First-principles data

With RPBE + harmonic transition-state theory on rescaled r2SCAN geometries and vibrations, we obtain for C interstitial migration in cubic wolfram (space group Pm-3n) (remark: the same calculation in r2SCAN missed its lab check on diffusivities) a log10 diffusivity (m²/s, T = 100 °C) of -16.8, a log10 diffusivity (m²/s, T = 400 °C) of -12.3, a log10 diffusivity (m²/s, T = 800 °C) of -10.2, an Arrhenius activation energy E_a of diffusion at 400 °C of 0.76 eV and a common logarithm of the diffusion frequency factor D₀ in m²/s at 400 °C of -6.6. Calculations on a Mo atom (bonded to 5 Cl, and to O of the surface) of intact adsorbed MoCl5 on a-Al2O3 functionalized with OH at 7.2 groups/nm² (at a coverage of 0.90/nm²) with r2SCAN on r2SCAN+rVV10 geometries (remark: one small patch, and a learned potential made the glass; the surface is metastable, as it has a lower form; less sure, as electrons probably drifted into a level that the hole pulls down) yield a final-state partial charge on Mo from Bader analysis, including the charge of the core hole of 1.79 e, an on-site spin magnetic moment μ_s of Mo (XPS final state, with core hole) of 0.87 Bohr magnetons and a Bader electron gain ΔN of the adsorbate in response to core ionization (overestimates the transferred charge) of 0.42. Calculations on P on S's site in Ge4SeS3 (space group P-1) (an ordered alloy, on the 2i site with 3 Ge neighbours at a mean 2.44 Å) with r2SCAN+rVV10 with HSE06 band edges (remark: this method missed its lab check) yield a max. stable charge state q of 0.00 e and a lowest stable defect charge state of -1 e. Calculations on an O atom (bonded to 4 Zn; 3.14 Å from the defect) at an O vacancy with one H 3.9 Å away (charge -1; as H on metal; the missing O was bonded to 1 In and 3 Zn; the metals nearest to the vacant site are In at 1.7 Å, Zn at 1.8 Å, In at 2.4 Å, In at 2.5 Å and Zn at 3.2 Å) in amorphous In-Zn oxide (In:Zn = 1:2) with HSE06 on r2SCAN geometries (remark: such values missed their lab check; a learned potential made the glass; it may ionize in a larger cell; metals trap two of the electrons, and in HSE06 such forms are almost never as stable as charge +1; includes a lasting rearrangement of the glass) yield a ¹⁷O NMR quadrupolar coupling parameter C_Q of -1.61 MHz. With HSE, we obtain for the C_O–Sr_Hf center in hafnium zirconate (space group Pc) (polar orthorhombic phase, Hf and Zr in alternate (001) planes, charge +1, spin 1/2, on the O site with 2 Hf and 2 Zr at a mean 2.19 Å, about C1 symmetry, nucleus: Zr with 6 O at 2.03 to 2.31 Å and 1 C at 2.28 Å, 2.28 Å from the atom with the most spin) (remark: this charge is never the stable one; the isotropic part is numerically unsure by about 3 MHz; the isotropic part lacks core polarization) a ⁹¹Zr isotropic hyperfine coupling constant of -22.2 MHz. Calculations on a single Ti adatom on Rh(111) under 1.5% of biaxial compression with transition-state theory on r2SCAN+rVV10 with PBEsol's prefactor (remark: not checked against measurements; the slab's magnetism may be an artefact) yield a single-path hopping rate in the most favorable direction at 25 °C of 3.1e+07 s⁻¹, a single-path hopping rate in the most favorable direction at 100 °C of 3.1e+08 s⁻¹, a single-path hopping rate in the most favorable direction at 250 °C of 4.3e+09 s⁻¹ and a single-path hopping rate in the most favorable direction at 400 °C of 1.8e+10 s⁻¹. With rev-vdW-DF2, we obtain for an ordered monolayer of the amine C6H7N (R-NH2 → RNH2*, R = phenyl) on bare Ru(0001) (4.54 molecules per nm², 2 per cell) (remark: this kind of calculation missed its lab check; such changes were mostly too negative; not every molecule is bonded to the surface) a work function change upon coating of -1.82 eV. With HSE, we obtain for N on O's site near the interface of amorphous HfO2 on amorphous InGa3Zn2O8 (5.5 Å into the amorphous HfO2 from interface 1, at a site bonded to 4 Hf) (remark: one site in one model; includes a wider rearrangement of the stack; this method missed its lab check; includes rebonding) a ΔQ (+2/-1) of 21.5 amu^½ Å. Calculations on the Lu_Hf–Y_Hf center in m-hafnium(IV) oxide (charge -1, spin 1/2, about C1 symmetry, nucleus: Hf with 7 O at 2.04 to 2.26 Å, 3.91 Å from the atom with the most spin) with PBEsol on HSE06 geometries (remark: this charge is never the stable one; the isotropic part lacks core polarization) yield an isotropic hyperfine coupling constant of ¹⁷⁷Hf of -3.73 MHz and a ¹⁷⁷Hf dipolar HFC A_dip (A∥ = A_iso + 2A_dip) of -0.07 MHz. Calculations on the reaction SiH2(SiH3)-SiH3 + H2O (Si-Si cleavage, aqueous, Si cluster model) (direct pathway with no adduct intermediate, in pure water, 6 extra water molecules treated explicitly) with ωB97M-V/SMD//B3LYP-D4 (remark: this method missed its lab check) yield a ΔG‡ component at 25 °C from the electronic energy in vacuum of 188.0 kJ/mol, a continuum solvation term of the activation Gibbs energy ΔG‡ at 25 °C of -109.2 kJ/mol, a zero-point correction to the Gibbs free energy barrier at 25 °C of -2.5 kJ/mol, a thermal enthalpy term ΔH‡_therm of the Gibbs energy of activation at 25 °C of 1.8 kJ/mol and an entropic contribution (−TΔS‡) to the Gibbs free energy of activation at 25 °C of 41.2 kJ/mol. With r2SCAN+rVV10, we obtain for the reaction Si-N + HBr → Si-Br + H-N of one molecule with one Si-N bond in amorphous Si40O40N18C10H14 cell representing SiOCN with 11 at.% H (at one 1.78 Å bond picked as typical, with the attacked Si bonded to 1 O, 2 N and 1 C, and the leaving N to 3 Si at angles of 109° and 126° to the bond, with the molecule beside it, before it reacts) (remark: the glass is a bond-switching model) an interatomic distance from the attacked Si center to the leaving-group N of 1.78 Å, a Si–Br_mol distance at the attacked Si of 6.41 Å, a distance between the Br of the molecule and the transferred H of 1.52 Å and a distance between the leaving N and the transferred H of 6.47 Å. With r²SCAN, we obtain for C trapped at a vacancy of Si in Pd2Si (space group P-62m) (the lowest of the inequivalent Si sites, C next to 6 Pd) a ħω_min of the three C normal modes (frozen host) of 29 meV, an intermediate ħω of the three localized C modes in a rigid host lattice of 44 meV and an energy of the highest of the three local vibrational modes of C in a frozen host lattice of 44 meV. With RPBE on r2SCAN geometries, we obtain for vacancy-mediated Si diffusion in tetragonal Ru2Al3 (space group I4/mmm) (substitutional on the Al site, paired with V_Al) (remark: the same calculation in r2SCAN missed its lab check) a diffusion activation energy at constant vacancy concentration of 1.05 eV. With r²SCAN, we obtain for a Ga vacancy with extra H near the interface of a-HfO2 deposited on a-InGaZnO4 (in the amorphous InGaZnO4, 1.0 Å away from interface 1) (remark: one site in one model; a metastable level in HSE06; the glass itself may hold the carrier; includes a wider rearrangement of the stack; an unsure charge correction; a broken-symmetry spin state; the same calculation in HSE06 missed its lab check) an ε(+4/+3) − E_VBM, a-InGaZnO4 of 0.39 eV. With r2SCAN+rVV10//rev-vdW-DF2, we obtain for the reaction Rh(CH2CHCH2)3(g) + AlH(CH3)2(g) → RhAl(s) + 11/3 CH3CHCH2(g) (remark: this method missed its lab check, putting depositions too far uphill) a ΔE_rxn (electronic) of -4.14 eV, a free energy of reaction, ΔG_r, at 200 °C and a partial pressure of 1 bar for each gas of -5.26 eV, a free energy of reaction, ΔG_r, at 300 °C and a partial pressure of 1 bar for each gas of -5.51 eV and a free energy of reaction, ΔG_r, at 400 °C and a partial pressure of 1 bar for each gas of -5.76 eV. Calculations on the 180° domain wall on (010) in polar orthorhombic (Pca21) Zr0.875Ti0.125O2 (phase flip of the tetragonal pattern, polar layers coincident across the wall, Pbca-like local stacking, a single random decoration of 168 lattice sites) with r2SCAN+rVV10 yield a single-domain lattice parameter a of 5.255 Å, a lattice constant b (of a single domain) of 5.019 Å and a c_single-domain of 5.051 Å. Calculations on the Al_Mg–N_O center in cubic magnesium monoxide (space group Fm-3m) (charge +1, spin 1/2, about C2v symmetry, nucleus: Mg with 5 O at 2.05 to 2.13 Å and 1 N at 2.16 Å, 2.16 Å from the atom with the most spin, mean of 4 alike) with HSE (remark: the isotropic part lacks core polarization) yield a ²⁵Mg isotropic hyperfine coupling constant of -0.78 MHz and a ²⁵Mg axial hyperfine parameter b (A∥ = a + 2b) of -1.07 MHz. Calculations on the Na_Ca–F_i center in fluorite calcium difluoride (global-minimum configuration found for each charge state) with HSE (remark: the supercell may bias an open shell's anisotropy; not checked against measurements) yield a ΔE_f (q = +1, E_F = E_VBM) at a hydrostatic volume change ΔV/V_0 = -1.5% of 123 meV, a ΔE_f (q = +1, E_F = E_VBM) at a hydrostatic volume change ΔV/V_0 = +1.5% of -124 meV, an E_f(ε) − E_f(0) for charge state q = +1 with E_F at the VBM, biaxial strain ε = -2% in the (001) plane, most favorable orientation of 255 meV, an E_f(ε) − E_f(0) for charge state q = +1 with E_F at the VBM, biaxial strain ε = +2% in the (001) plane, most favorable orientation of -216 meV, an E_form(ε = -1%) − E_form(ε = 0), uniaxial σ ∥ [110], q = +1, E_F = E_V, lowest-energy orientation of 25 meV and an E_form(ε = +1%) − E_form(ε = 0), uniaxial σ ∥ [110], q = +1, E_F = E_V, lowest-energy orientation of -30 meV. Calculations on the P_C–V_C center in 4H-carborundum (hk configuration on C sites, total magnetic moment 0 μ_B for q = +1 and 1 μ_B for q = 0) with HSE06 + one-dimensional multiphonon theory (remark: one charge is never the lowest (negative U); from an extrapolated curve; other routes probably dominate; such values missed their lab check badly, and real capture can be far faster) yield a direct nonradiative multiphonon hole capture cross section at T = 150 K, initial charge state 0 of 3.7e-24 cm², a direct nonradiative multiphonon hole capture cross section at T = 450 K, initial charge state 0 of 2.5e-22 cm², a hole capture coefficient C_p at 300 K by direct multiphonon capture, initial charge state 0 of 2.7e-16 cm³/s and an apparent activation energy E_σ for hole capture at charge 0, from the cross-section near 300 K of 0.12 eV. With r²SCAN, we obtain for Fe on N's site in Ti2N (space group P42/mnm) a local magnetic moment on Fe of 0 Bohr magnetons, a relaxation volume ΔV_rel of 13.2 Å3 and a shortest Fe-Ti interatomic distance of 2.18 Å. Calculations on As on Ga's site next to B on Ga's site in zinc-blende GaAs (space group F-43m) (charge +1, spin 1/2, about Cs symmetry, nucleus: As with 4 As at 2.49 to 2.65 Å, part of the defect, 2.65 Å from the atom with the most spin) with PBEsol on HSE06 geometries (remark: the isotropic part lacks core polarization; in a test radical the isotropic part was over 25% off the all-electron value) yield an isotropic hyperfine coupling to arsenic-75 of 2067 MHz and a b(⁷⁵As) (anisotropic hf term, A∥ = a + 2b) of -8.22 MHz. Calculations on the reaction Si2Cl6(g) → SiCl3* + SiCl3* (dissociative adsorption) at two neighbouring rebonded atoms at a step's foot (bare Si and bare Si) on otherwise H-covered Si(001)-2×1 with rebonded SB steps (4.73 nm² cell) with HSE06-D3(BJ)//r2SCAN+rVV10 (remark: not checked against measurements) yield an adsorption energy prior to reaction, negative for binding of -1.66 eV and a product energy referenced to the separated reactants of -3.50 eV. Calculations on an isolated [001] wire in vacuum, 0.64 nm in diameter, of orthorhombic Cu3Al (space group Pmmn) (a shorter than b, 12 atoms per repeat, as Al3Cu9, 300 K, current along the wire) with RPBE on rescaled r2SCAN geometries (remark: not checked against measurements; partly reconstructed from the ideal cut) yield a ballistic conductance G_b with E_F shifted by -0.2 eV of 3.06 G₀, a ballistic conductance G_b with E_F shifted by -0.1 eV of 3.64 G₀, a ballistic conductance G_b with E_F shifted by +0.1 eV of 2.99 G₀ and a ballistic conductance G_b with E_F shifted by +0.2 eV of 3.84 G₀. With r²SCAN, we obtain for a H_i center in zincblende cadmium(II) telluride (M_tot = 1 μ_B at q = 0, M_tot = 0 μ_B at q = -1) (remark: one charge is never the lowest (negative U); one vibration describes it poorly; from an extrapolated curve; such barriers missed their lab check, and real ones can be far lower) a classical hole trapping barrier from configuration-coordinate potential energy curves, defect charge -1 before capture of 0.00 eV. Calculations on Ta on Al's site in wurtzite AlN (space group P63mc) (charge +1, 1 unpaired electron, no free-carrier scattering, averaged over directions) with r2SCAN + T-matrix and Boltzmann transport (remark: this method missed its lab check on dopants that give free carriers; the defect's scattering is probably a little low; leaves out scattering by the defect's spin or reorientation; the force constants are rough) yield a κ_lat(300 K) at a defect concentration of 1×10¹⁷ cm⁻³ of 340 W m⁻¹ K⁻¹, a k_L (300 K, defect conc. 1e18 cm⁻³) of 315 W m⁻¹ K⁻¹, a κ_ph (T = 300 K, n_def = 1 × 10¹⁹ cm⁻³) of 235 W m⁻¹ K⁻¹, a lattice thermal conductivity (LTC) with 1 × 10^20 defects/cm^3 at T = 300 K of 102 W m⁻¹ K⁻¹ and a phononic thermal conductivity at 300 K with 1 × 10²¹ defects per cubic centimetre of 24.9 W m⁻¹ K⁻¹. Calculations on an O vacancy with added NH near the a-La2O3/a-SiO2 interface (in the amorphous La2O3, 0.5 Å away from interface 1) with r²SCAN (remark: one site in one model; the glass itself may hold the carrier; the passivant doesn't stay bonded at the defect; an unsure charge correction; its depth differs with its charge; the same calculation in HSE06 missed its lab check) yield an ε(+3/0) − E_VBM, a-La2O3 of 0.89 eV. Calculations on the Mo_W–H_i center in 2H-tungsten(IV) sulfide (2H polytype, at the measured lattice, charge -1, atom: Mo with 6 S at 2.37 to 2.73 Å, part of the defect) with PBEsol ΔSCF on r2SCAN geometries (remark: such values missed their lab check, which had only other elements) yield a Mo 3d XPS chemical shift vs. Mo on the W site (q = 0) of -1.12 eV. With B2GP-PLYP-D3(BJ)//ωB97X-D3(BJ), we obtain for the gas-phase dissociative electron attachment e⁻ + NiMe2(cod) → NiMe(cod) + CH3⁻ (cod: 1,5-cyclooctadiene) (remark: not checked against measurements; spin-contaminated) a thermodynamic threshold (T = 0 K) of 2.46 eV. Calculations on Zn2SnO4 (P4122), with 25% of Sn replaced by Ti (3.1 × 10^21 cm^-3) (regularly spaced neutral dopants, constrained to the pristine r2SCAN cell, no SO coupling) with HSE06 on r2SCAN geometries (remark: not checked against measurements) yield a number of free carriers per dopant atom in the host bands of 0.00 and a computed forbidden energy gap of the dopant-free host of 3.228 eV. With r2SCAN+rVV10 on rev-vdW-DF2 geometries, we obtain for an ordered monolayer of the carboxylic acid C9H18O2 (R-COOH → RCOO* + ½ H2, R = octyl) on clean β-Mo2N (001) surface (remark: this kind of calculation missed its lab check; r2SCAN+rVV10's magnetism here may be an artefact) a preferred areal density based on per-molecule energy (3.69 versus 5.54) of 5.54 molecules/nm². With TASK, we obtain for oxygen vacancy with incorporated selenium near the interface between amorphous SiO2 and the amorphous InGaZnO4 beneath it (in the amorphous InGaZnO4, 1.3 Å away from interface 1) (remark: one site in one model; a metastable level in HSE06; the glass itself may hold the carrier; includes a wider rearrangement of the stack; the same calculation in HSE06 missed its lab check) an ε(+3/+2) − E_VBM, a-InGaZnO4 of 0.23 eV, an ε(+2/+1) − E_VBM, a-InGaZnO4 of 1.49 eV and an ε(+1/0) − E_VBM, a-InGaZnO4 of 0.57 eV. With ωB97M-V//r2SCAN+rVV10, we obtain for the ligand transfer F* + AlF(CH3)2 → CH3* + AlF2(CH3), which hands CH3 to a top Zn atom (originally bonded to 4 F and 1 O) on surface-fluorinated wurtzite ZnO(10-10), θ(F) = 11.9 nm⁻² (periodic surface cell, 1.34 nm² in area) (remark: not checked against measurements; the surface is metastable, as it has a lower form) an E_rxn for the most stable form of the surface found, isolated reactants to isolated products of -0.52 eV.